Simulation summary

[HSE06 on r2SCAN geometries] amorphous InGaZnO4 cooled from the melt at 270 K/ps, O atom (bonded to 1 Ga and 3 Zn; 3.05 Å from the defect) at an O vacancy holding one H (charge -1; as H on metal; the missing O was bonded to 2 In and 2 Zn; nearest metals Zn at 1.9 Å, In at 2.0 Å, In at 2.5 Å, Zn at 2.8 Å and In at 3.5 Å) (remark: such values missed their lab check; a learned potential made the glass; metals trap two of the electrons, and in HSE06 such forms are almost never as stable as charge +1; includes a lasting rearrangement of the glass): ¹⁷O NMR quadrupolar coupling parameter C_Q = 2.29 MHz